First-principles data

At the DFT (r2SCAN) level, CuAg4Ga7 in P-3m1 (remark: elastically unstable) shows a theoretical density of 8.23 g/cm3. At the r2SCAN+rVV10 level, CsLaCdPo3 in Cmcm shows a minimum cadmium–polonium bond distance d_min of 2.90 Å, a minimum lanthanum–polonium bond distance d_min of 3.30 Å and a minimum cesium–polonium bond distance d_min of 3.87 Å. At the DFT (r2SCAN) level, NaAgCu2Se2 in P-3m1, trigonal shows a reflectivity (450 nm) of 34 %, a reflectivity (550 nm) of 28 %, a reflectivity (633 nm) of 27 % and a reflectivity (650 nm) of 27 %. According to DFT (r2SCAN), K2Zn(SO4)2 in P2_1/c, monoclinic has a mean atoms-in-molecules (AIM) charge on K of 0.90 e, a mean atoms-in-molecules (AIM) charge on Zn of 1.46 e, a mean atoms-in-molecules (AIM) charge on S of 4.07 e and a mean atoms-in-molecules (AIM) charge on O of -1.43 e. According to r2SCAN+rVV10 shifted to the HSE06 gap, Rb2LiVSe4 in Fddd has a long-wavelength refractive index of 2.27, a high-frequency dielectric constant of 5.14, a n at 589 nm of 2.66, an optical anisotropy Δn in the long-wavelength limit of 0.091, a birefringence at a wavelength of 589 nm of 0.425 and an absorption threshold for vertical transitions at α = 1 μm⁻¹ of 2.20 eV. At the DFT (r2SCAN) level, AgCdAsO4 in Fdd2 shows a r2SCAN Eg w/o SOC of 0.92 eV. According to DFT (r2SCAN), Al5As3Se3 in Pmm2, orthorhombic has an E_f of -0.8 eV atom⁻¹. At the DFT (r2SCAN) level, YPt2CuSi2 in P-3m1, trigonal shows a N_4d(EF) of Y in states/(eV·Y atom) of 0.78, a N_5d(EF) of Pt in states/(eV·Pt atom) of 0.32, a N_3d(EF) of Cu in states/(eV·Cu atom) of 0.17 and a N_3p(EF) of Si in states/(eV·Si atom) of 0.42. According to DFT (r2SCAN), Sr4Pt2Ga3 in C2/m, monoclinic has a stiffness coefficient c44 of 21.8 GPa, a stiffness coefficient c55 of 21.2 GPa, a stiffness coefficient c66 of 27.5 GPa, a stiffness coefficient c15 of -0.7 GPa, a stiffness coefficient c25 of -4.9 GPa and a stiffness coefficient c35 of 8.3 GPa. According to DFT (r2SCAN), ScMg4Au5 in P4/mmm, tetragonal has a plasma energy of 6.75 eV, an rms Fermi velocity ⟨v_F²⟩^(1/2) of 9.58 ×10⁵ m/s, a resistivity–mean free path product (ρλ) of 10.8 ×10⁻¹⁶ Ω m², a minimum plasma frequency of 6.38 eV, a maximum Drude plasma frequency of 6.93 eV and an electrical resistivity times electron mean free path (ρ·λ) for transport along the best axis of 10.0 ×10⁻¹⁶ Ω m². At the DFT (r2SCAN) level, Cr3Pt5 in Cmmm, orthorhombic shows an average atomic basin volume of chromium from Bader analysis of 9.9 Å³ and an average atomic basin volume of platinum from Bader analysis of 17.4 Å³. At the DFT (r2SCAN) level, W2Fe3Co in P6_3/mmc, hexagonal shows a Vzz(W) of -4.12 ×10²¹ V/m², a quadrupole asymmetry parameter for tungsten of 0.00, a Vzz(Fe) of -2.66 ×10²¹ V/m², a quadrupole asymmetry parameter for iron of 0.53, a Vzz(Co) of -5.11 ×10²¹ V/m² and a quadrupole asymmetry parameter for cobalt of 0.00.